Calculated properties

An O atom (bonded to 2 Ga at 1.81 to 1.86 Å) in non-crystalline In-Ga oxide of metal composition In:Ga = 1:2 (no defects, quench #8) was studied in HSE06 on r²SCAN geometries (remark: such values missed their lab check; a learned potential made the glass), where its NQCC C_Q for ¹⁷O equals 4.57 MHz.
the reactant complex of the gas-phase oxidative addition CuCp + H2O → CuHCp(OH) (2S+1 = 1) was studied in r²SCAN-D4//ωB97X-D3(BJ) (remark: not checked against measurements), where its H(298 K) − ΣH(free reactants, 298 K) equals -94.5 kJ/mol.
Within HISS, a palladium-on-indium substitution (PdIn) in bixbyite In2O3 (In site surrounded by 6 O atoms averaging 2.18 Å away, m_tot(q = +1) = 0 μB, m_tot(q = 0) = 1 μB) (remark: the carrier changes its orbital on the way; the host also self-traps holes; such barriers missed their lab check, and real ones can be far lower) is found to have a classical barrier for hole capture at charge state 0 (configuration-coordinate diagram) of 0.27 eV and a Marcus barrier for hole capture in charge state 0 of 0.23 eV.
Within rev-vdW-DF2 on r²SCAN+rVV10 geometries, one Cl2 molecule in a-TiSi2O6 (at one cell's bottleneck, in a ring of 4 Ti, 5 Si and 9 O atoms, centred 1.96 Å from the nearest atom of the undisturbed glass, closest contact Cl to O 2.65 Å) (remark: not checked against measurements; a learned potential made the glass; for the intact gas, which may also react with the glass) is found to have a permeation barrier (highest point on the lowest-barrier path through the glass, relative to the free gas) of 1.91 eV and a diffusion energy barrier ΔE_diff (top of the easiest pathway through the glass, with the lowest-energy site as zero) of 2.37 eV.
Within r²SCAN+rVV10, a C atom (bonded to H and 2 C, and to Ta of the surface) of intact adsorbed pyridine on bare Ta(110) slab (at a coverage of 0.81/nm²) is found to have a length of the C–H bond of 1.08 Å, a minimum bond distance r_min(C–C) of 1.43 Å, an upper end of the C–C bond-length range of 1.45 Å, a length of the C-Ta bond to the substrate of 2.32 Å and a height along the surface normal, measured from the adsorbate-free slab's topmost heavy atom of 2.3 Å.
One NO molecule in porous organosilica glass (SiCOH) with Me/Si = 2/3 (simulation cell: Si27C18O45H54) (bottleneck geometry for a single cell: centre to nearest atom of the empty glass 2.66 Å, shortest guest–glass separation N···H 2.71 Å) was studied in rev-vdW-DF2 on r²SCAN+rVV10 geometries (remark: not checked against measurements; the glass is a bond-switching model; the search can miss sites where the gas takes an electron or reacts; the top is approximate, as no saddle converged), where its permeation barrier (highest point on the lowest-barrier path through the glass, relative to the free gas) equals -0.19 eV and its diffusion energy barrier ΔE_diff (top of the easiest pathway through the glass, with the lowest-energy site as zero) equals 0.05 eV.
One impact of a neutral 25 eV H atom on rearranged form of amorphous Si3N4 with NH2 and NH (incident along the normal, aimed at a point 0.1 Å from the highest Si atom, on a line that passes 0.60 Å from H 0.7 Å above the top and 0.66 Å from N at the top, slab at 0 K) was studied in r²SCAN molecular dynamics (remark: not checked against measurements; one trajectory, not a mean; a learned potential made the glass), where its final count N_broken of broken slab bonds equals 0.00.
a free-standing (100) film of 6 cation layers cut from antipolar orthorhombic (Pbca) Hf0.5Zr0.5O2 (indexed on a 10.0 × 5.2 × 5.1 Å cell, Hf and Zr in alternate planes, with 1 × (O added as a peroxide) on each face per 27 Å² cell) was studied in PBEsol on r²SCAN+rVV10 geometries (remark: not checked against measurements; the bare film is only metastable), where its E_ads per O bound as peroxide (vs. bare film + O2, negative if favorable) equals 0.099 eV.
Within RPBE, TaN in P-62m, hexagonal (ε-phase, [0001] tension, all other stress components relaxed) (remark: the same calculation in r2SCAN missed its lab check; in r2SCAN an instability sets in before the peak) is found to have a tensile σ_ideal (first true-stress peak) of 69.2 GPa.
The band of the Si-O stretch of O bonded to Hf and Si (one mode per cell) at the reacting site before the step O-Hf(C5H5)(OH)2* + H2O → O-Hf(OH)3* + CpH (earlier: HfCp(NMe2)3 binds at O-H and loses NMe2 as HNMe2, then H2O replaces the grafted group's NMe2 with OH, releasing HNMe2 (twice)) on α-cristobalite SiO2(101) with 4.9 single silanols per nm² (1.6 nm² cell) was studied in rev-vdW-DF2 (remark: such values missed their lab check in r2SCAN+rVV10), where its harmonic vibrational frequency equals 1029 1/cm.
a lone Re adatom on otherwise adsorbate-free α-Al2O3(0001) was studied in r²SCAN+rVV10 (remark: this method missed its lab check on barriers), where its lowest-barrier direction's hop activation energy equals 0.240 eV.
Within r²SCAN, gold diffusing by the vacancy mechanism in TiTaN2 in I41/amd, tetragonal (alloy with ordered site occupancy, diffusing atom at a N lattice site, forming a pair with a missing N atom) (remark: this method missed its lab check; diffusion in real samples may be far faster) is found to have a diffusion activation energy at the equilibrium vacancy concentration, N2 reference of 4.41 eV.
the dissociation of aqueous [B(C6H5O2)(OH)2] into H⁺ and [B(C6H4O2)(OH)2]⁻ (ligand, in any protonation state: catecholate) was studied in LC-ωPBE-D3(BJ)/SMD//B3LYP-D4 with no outer waters and a literature proton hydration energy (remark: the same calculation in ωB97M-V/SMD missed its lab check; the method's mean absolute error on like measurements is 4.1 log units), where its negative base-10 logarithm of the acid dissociation constant at 25 °C equals 3.0.
Ge (Fd-3m) with Mg on 3.12% of the Ge sites (1.4×10²¹ cm⁻³) (periodic array of neutral dopants, at the undoped r2SCAN lattice, no spin-orbit coupling, conduction band edge taken at L) was studied in TASK on r²SCAN geometries (remark: not checked against measurements), where its valence band maximum minus Fermi energy for the pristine crystal with an equal number of holes in the rigid-band picture equals 0.796 eV and its D(EF) for rigid bands of the pure host at matched hole density equals 6.4e+21 per eV per cm³.
Ta/Mo(211) (single adatom) was studied in r²SCAN+rVV10 (remark: this method missed its lab check on barriers; the program warned about an electronic state; the slab's magnetism may be an artefact), where its exchange diffusion barrier with a surface atom equals 1.334 eV.
Within r²SCAN, an O atom (bonded to 4 Zn at 1.98 to 2.11 Å) in amorphous In-Zn oxide (In:Zn = 1:3) (defect-free, quenched sample 5) (remark: such values missed their lab check; a learned potential made the glass) is found to have a NQCC C_Q for ¹⁷O of -2.20 MHz and an EFG tensor asymmetry of 0.72.
Within ωB97X-D3(BJ), gaseous Se(NH2)(NEt2) (name: amido(diethylamido)selenium) is found to have a zero-point vibrational energy (ZPVE) of 4.537 eV.
Within HSE06 on r²SCAN+rVV10 geometries, γ-InSe (R3m) doped with P on 6.25% of the Se sites (1.1×10²¹ cm⁻³) (no SOC, bulk layered, periodic neutral dopants at the undoped r2SCAN+rVV10 lattice constants, 3m site beside 3 In, lower half of the layer in z) (remark: this method missed its lab check; another form is close in energy, and other methods may prefer it; the mass is rough, as the band is strongly mixed) is found to have an optical effective mass of the valence-band holes of 0.626 m₀ and a bare free-carrier plasmon energy of 1.53 eV.
N_O near the a-HfO2/a-SiO2 interface (0.7 Å deep in the a-HfO2 layer measured from interface 1, bonded to 1 Hf and 1 Si) was studied in r²SCAN (remark: one site in one model; the glass itself may hold the carrier; the same calculation in HSE06 missed its lab check), where its Fermi level above the amorphous HfO2 VBM at which charge states +1 and -1 have equal formation energy equals 0.77 eV.
the reaction Rh(acac)* + H* → Rh* + Hacac* on Rh(100) (Hacac: acetylacetone (enol), acac: acetylacetonate) was studied in harmonic transition-state theory on r²SCAN+rVV10//rev-vdW-DF2 (remark: the same calculation in rev-vdW-DF2 missed its lab check on barriers), where its log10 of the forward rate coefficient in s⁻¹ per surface site at 200 °C, for unit coverages of the reactants equals -0.6, its log10 of the forward rate coefficient in s⁻¹ per surface site at 300 °C, for unit coverages of the reactants equals 1.8, its log10 of the forward rate coefficient in s⁻¹ per surface site at 400 °C, for unit coverages of the reactants equals 3.5 and its log10 of the reverse rate coefficient in s⁻¹ per surface site at 300 °C, for unit coverages of the reacting species equals 5.1.
Within G0W0@ωB97X-D3(BJ)//ωB97X-D3(BJ), gaseous RuF2Cl (name: chlorodifluororuthenium) (remark: not checked against measurements) is found to have a binding energy of occupied level 13, counted from the highest, with levels of like energy grouped of 15.0 eV, a binding energy of occupied level 14, counted from the highest, with levels of like energy grouped of 15.3 eV, a binding energy of occupied level 15, counted from the highest, with levels of like energy grouped of 15.4 eV, a binding energy of occupied level 16, counted from the highest, with levels of like energy grouped of 15.5 eV, a binding energy of occupied level 17, counted from the highest, with levels of like energy grouped of 16.8 eV and a binding energy of occupied level 18, counted from the highest, with levels of like energy grouped of 17.0 eV.
the Ru(acac)2(CO)2* → Ru(acac)2(CO)* + CO* step on ruthenium (10-15) bearing 5.9 adsorbed O atoms per nm² (1.69 nm² cell, acac: acetylacetonate) was studied in r²SCAN+rVV10//rev-vdW-DF2 (remark: the same calculation in rev-vdW-DF2 missed its lab check on clean surfaces' barriers; the layer rearranges into a higher form than its reference, and a lower one may exist; the search may have missed a lower arrangement of the layer; any barrier to entering the layer is left out), where its TS energy vs. gas-phase reactant equals -2.47 eV.
Within PBEsol ΔSCF on HSE06 geometries, an In atom (bonded to 5 O at 2.09 to 2.33 Å; 3.8 Å from the defect's centre; 4.1 Å into the amorphous InGaZn4O7 from the interface) at a Zn vacancy with added H (charge +2; spin moment 1 μB; 2.5 Å into the amorphous InGaZn4O7 from the interface) in a stack of amorphous HfO2 on amorphous InGaZn4O7 (remark: atoms' shifts narrowly missed their lab check; one small model of the interface; the mean of any spin-split line; includes a wider rearrangement of the stack; atoms move off their sites; the passivant doesn't stay bonded at the defect) is found to have an EB − ⟨EB⟩ for In 3d (average taken inside the amorphous InGaZn4O7 without the defect) of -0.09 eV.
Within HSE06 ΔSCF on r²SCAN+rVV10 geometries, a surface Zr atom (bonded to 6 O, and to Se of the adsorbate; 0.8 Å below the adsorbate-free surface's top heavy atom; one of 2 alike) beside reacted H2Se (split into HSe (on Zr) and H (on O)) on bare monoclinic ZrO2(-111) (coverage 0.75 per nm²) (remark: its lab check passed, but had no case like this; its calibration, in a metal, may not carry over; other products may be lower; less sure for a transition metal in a compound) is found to have a Zr 3d5/2 binding energy (referenced to the vacuum level of the adsorbate-free surface, calibrated to one measured line) of 186.51 eV.
Within CCSD(T) with measured sublimation enthalpies and rev-vdW-DF2's formation energy of the solid, the reaction 3 Al(C2H5)3(g) + RhF6(g) → RhAl(s) + 2 AlF3(g) + 9 C2H4(g) + 9/2 H2(g) is found to have an enthalpy of reaction at 298 K of -13.88 eV.
Within G0W0@ωB97X-D3(BJ)//ωB97X-D3(BJ), gaseous GaCpCl2 (name: dichloro(cyclopentadienyl)gallium) (remark: not checked against measurements) is found to have a binding energy of occupied level 8, counted from the highest, with levels of like energy grouped of 14.3 eV, a binding energy of occupied level 9, counted from the highest, with levels of like energy grouped of 14.3 eV, a binding energy of occupied level 10, counted from the highest, with levels of like energy grouped of 15.8 eV, a binding energy of occupied level 11, counted from the highest, with levels of like energy grouped of 18.0 eV, a binding energy of occupied level 12, counted from the highest, with levels of like energy grouped of 18.6 eV and a binding energy of occupied level 13, counted from the highest, with levels of like energy grouped of 23.0 eV.
A C atom (bonded to 3 H and Al; one of 2 alike) of intact adsorbed AlMe2Cl on clean Si0.5Ge0.5(100)-p(2×2) with buckled dimers (at a coverage of 0.82/nm²) was studied in r²SCAN ΔSCF on r²SCAN+rVV10 geometries (remark: not checked against measurements; one random arrangement of the alloy; at best metastable, as a reacted form is lower), where its C 1s CLS (reference: C bonded to 3 H and Al in AlMe2Cl gas) equals -1.60 eV, its C 1s initial-state shift with respect to C bound to 3 H and Al in the gas-phase AlMe2Cl molecule equals -0.09 eV and its C 1s CLS final-state contribution (ref. C bonded to 3 H and Al, gaseous AlMe2Cl) equals -1.51 eV.
Within r²SCAN with a full core hole, an O atom (neighbours Zn at 1.87 Å (which has 4 O), Zn at 2.00 Å (4 O), Zn at 2.04 Å (4 O), Zn at 2.05 Å (4 O)) in amorphous Ga-Zn oxide (Ga:Zn = 1:5) (defect-free, quenched sample 7, 1 eV broadening, energy scale calibrated to ZnO's measured peak) (remark: such values missed their lab check; a learned potential made the glass) is found to have an oxygen K-edge XAS onset (0.25 Mb cross-section threshold) of 531.77 eV, an O K-edge absorption centroid position in the 528–548 eV window of 539.00 eV, an oxygen K-edge absorption peak energy (1st of 4 peaks) of 533.6 eV, a photon energy of O K-edge absorption peak 2 of 4 of 537.6 eV, a hν at O K-edge XAS peak 3 of 4 of 540.6 eV and a position of the 4th of 4 absorption peaks at the O K edge of 544.8 eV.
A surface Hf atom (bonded to 6 O, and to N of the adsorbate; 3.2 Å below the adsorbate-free surface's top heavy atom) beside intact adsorbed SiH3(NMe2) on a-HfO2 functionalized with OH at 6.7 groups/nm² (at a coverage of 0.84/nm²) was studied in PBEsol ΔSCF on r²SCAN+rVV10 geometries (remark: its lab check passed, but had no case like this; one small patch, and a learned potential made the glass; less sure for a transition metal in a compound), where its XPS chemical shift of Hf 4f7/2 from the substrate component equals 0.21 eV.
Within PBEsol on r²SCAN geometries, manganese diffusing by the vacancy mechanism in Os in P63/mmc, hexagonal (substitutional on the Os site, paired with V_Os) (remark: the same calculation in r2SCAN missed its lab check on differences between solutes) is found to have an Ea for diffusion, equilibrium cv of 6.52 eV and a Q at fixed vacancy concentration of 3.04 eV.
Within RPBE on r²SCAN geometries, cadmium diffusing by the vacancy mechanism in TaC in Fm-3m, cubic (C-site species + V_C pair, chemical-potential range cut off by elemental precipitation or spontaneous vacancies, stability against other compounds not imposed) (remark: the same calculation in r2SCAN missed its lab check; diffusion in real samples may be far faster) is found to have an activation energy of diffusion with equilibrium vacancies, Ta-rich of 2.80 eV and an activation energy of diffusion with equilibrium vacancies, C-rich of 3.22 eV.
OH⁻-induced rupture of the Si–Si bond in the model silicon cluster SiH3-SiH3 in water (1 further explicit water, etchant at 1 mol/L, associative path) was studied in LC-ωPBE-D3(BJ)/SMD//B3LYP-D4 (remark: this method missed its lab check; with so few waters the separated reactants lie too high, so the etchant seems too reactive), where its G_rel of the product complex (25 °C, reference: infinitely separated reactants) equals -75.1 kJ/mol.